DFT results

## monoclinic HfO2(001) film on an amorphous SiO2 substrate, Si atom (bonded to 5 O at 1.66 to 1.80 Å; 2.6 Å from the defect's centre; 0.5 Å into the amorphous SiO2 from the interface) at an O vacancy (charge +2; 2.0 Å into the amorphous SiO2 from the interface) in a stack
PBEsol ΔSCF on HSE06 geometries results
remark: atoms' shifts narrowly missed their lab check; one small model of the interface; atoms move off their sites; the frozen core made Si's shifts 12% too large in test molecules
Si 2p BE shift vs. the same atom without the defect: 0.54 eV
Si 2p initial-state shift referenced to the same atom without the defect: 0.84 eV
Si 2p ΔBE, final-state part (with defect minus without, same atom): -0.30 eV

## SiO2/4H-SiC(1-100) interface, Si atom (bonded to 4 C at 1.86 to 1.89 Å; 2.6 Å from the defect's centre; 4.7 Å into the 4H-SiC from the interface) at interstitial H (charge +1; 2.9 Å into the 4H-SiC from the interface) in a stack
PBEsol ΔSCF on HSE06 geometries results
remark: atoms' shifts narrowly missed their lab check; one small model of the interface; the frozen core made Si's shifts 12% too large in test molecules
ΔEB(Si 2p) relative to the mean EB inside the 4H-SiC without the defect: 0.38 eV
silicon 2p chemical shift excluding final-state screening, referred to the average photoemission line inside the defect-free SiC (4H polytype): 0.35 eV
Si 2p CLS, final-state part (ref. mean line inside defect-free 4H-SiC): 0.03 eV

## SiO2 on Si(001), Si atom (bonded to 3 Si at 2.35 to 2.45 Å; 0.0 Å from the defect's centre; 0.5 Å into the Si from the interface) at a Si dangling bond (backed by three Si) (charge -1; 0.5 Å into the Si from the interface) in a stack
r2SCAN ΔSCF on HSE06 geometries results
remark: atoms' shifts narrowly missed their lab check; one small model of the interface; the frozen core made Si's shifts 12% too large in test molecules
Si 2p core-level shift relative to the mean binding energy inside defect-free Si: -1.40 eV

## (001) silicon with HfO2 over an interlayer of SiO2, Si atom (bonded to 4 Si at 2.34 to 2.38 Å; 2.7 Å from the defect's centre; 1.8 Å into the Si from the Si/SiO2 interface at the channel's upper face) at interstitial H (charge -1; 0.9 Å into the Si from the Si/SiO2 interface at the channel's upper face) in a stack
r2SCAN ΔSCF on HSE06 geometries results
remark: atoms' shifts narrowly missed their lab check; one small model of the interface; the frozen core made Si's shifts 12% too large in test molecules
Si 2p BE shift vs. the same atom without the defect: -0.78 eV

## 4H-SiC, pair made of gallium incorporated on the silicon sublattice and a carbon self-interstitial (Ga_{Si}–C_{i}), 4H polytype, charge +1, on the Si site with 4 C at 1.89 to 1.90 Å and the C site with 4 Si at 1.89 Å, atom: Si with 4 C at 1.85 to 1.87 Å, 2.6 Å from the defect
PBEsol ΔSCF on r2SCAN geometries results
remark: such values missed their lab check; the frozen core may make Si's shifts 10 to 20% too large
Si 2p BE shift referenced to the same crystallographic site in the pristine host: 0.75 eV
ΔEB(Si 2p) relative to the perfect-crystal Si site average: 0.78 eV

## Si3N4 on polar Al0.25Ga0.75N surfaces, Si atom (bonded to 4 N at 1.71 to 1.81 Å; 1.8 Å from the defect's centre; 4.3 Å into the amorphous Si3N4 from the interface at the N face (000-1) of Al0.25Ga0.75N) at an N dangling bond (backed by two Si) (charge +1; 3.4 Å into the amorphous Si3N4 from the interface at the N face (000-1) of Al0.25Ga0.75N) in a stack
r2SCAN ΔSCF on HSE06 geometries results
remark: atoms' shifts narrowly missed their lab check; one small model of the interface; the defect has rebonded away from its first site; the frozen core made Si's shifts 12% too large in test molecules
Si 2p BE shift vs. the same atom without the defect: 0.41 eV

## pseudomorphic Si0.5Ge0.5 on Si(001), Si atom (bonded to 3 Si at 2.33 to 2.34 Å and 1 Ge at 2.38 Å; 2.6 Å from the defect's centre; 0.7 Å into the Si from the interface) at interstitial H (charge -1; 0.5 Å into the Si from the interface) in a stack
r2SCAN ΔSCF on HSE06 geometries results
remark: atoms' shifts narrowly missed their lab check; one small model of the interface; the frozen core made Si's shifts 12% too large in test molecules
Si 2p BE shift vs. the same atom without the defect: -0.49 eV